Calculated properties

monoclinic ZrO<sub>2</sub>, arsenic on the zirconium site (As<sub>Zr</sub>), charge 0, spin 1/2, about C1 symmetry, nucleus: Zr with 7 O at 2.04 to 2.27 Å, 3.68 Å from the atom with the most spin / PBEsol on HSE06 geometries (remark: this charge is never the stable one; the isotropic part lacks core polarization) / ⁹¹Zr anisotropic hyperfine coupling constant b (A∥ = a + 2b) -1.81 MHz